DFT results

According to DFT-r2SCAN, a (100) slab of tetragonal Ca4P2Te (I-42d, tetragonal) has an E_vac − E_VBM of 4.39 eV.

According to DFT-r2SCAN, a (10-10) slab of 2H-BaMnO3 (P6_3/mmc, hexagonal) has an E_vac − E_VBM of 4.22 eV.

According to r²SCAN+rVV10, the (100) surface of Sb2Se2S (Pnma) has an E_vac − E_VBM of 5.45 eV.

According to r²SCAN+D4, a (0001) slab of rhombohedral Sb2Po2S (R-3m, rhombohedral) has an E_vac − E_VBM of 4.63 eV.

At the DFT-r2SCAN level, a (111) slab of orthorhombic Mn2SiO4 (Fddd, orthorhombic) shows an E_vac − E_VBM of 3.79 eV.

According to DFT-r2SCAN, the (100) surface of AcNiSb (F-43m) (no spin) has an E_vac − E_VBM of 3.31 eV.

According to DFT-r2SCAN, a (114) slab of tetragonal Be4Te3Se (P-4m2, tetragonal) has an E_vac − E_VBM of 5.64 eV.

According to r²SCAN+rVV10, a (0001) slab of trigonal Sb3Te2S (P-3m1, trigonal) has an E_vac − E_VBM of 4.55 eV.

According to DFT-r2SCAN, a (101) slab of tetragonal barium selenide BaSe3 (P-42_1m, tetragonal) has an E_vac − E_VBM of 4.75 eV.

At the DFT-r2SCAN level, a (10-2) slab of monoclinic rubidium cobalt oxide Rb6Co2O7 (P2_1/c, monoclinic) shows an E_vac − E_VBM of 3.05 eV.

According to r²SCAN+rVV10, a (001) slab of triclinic NaAuNb4Br4F24 (P-1, triclinic) has an E_vac − E_VBM of 8.76 eV.

According to DFT-r2SCAN, a (010) slab of orthorhombic Be4SiN4 (Pmm2, orthorhombic) has an E_vac − E_VBM of 5.08 eV.

At the DFT-r2SCAN level, a (10-10) slab of hexagonal Be19N12S (P6_3/mmc, hexagonal) shows an E_vac − E_VBM of 4.81 eV.

At the r²SCAN+D4 level, a (100) slab of monoclinic TeS2 (C2, monoclinic) shows an E_vac − E_VBM of 5.60 eV.

According to DFT-r2SCAN, the (010) surface of ZrTiO4 (P2/c) has an E_vac − E_VBM of 8.28 eV.

At the r²SCAN+D4 level, the (0001) surface of Bi4As2Te3 (P-3m1) shows an E_vac − E_VBM of 5.23 eV.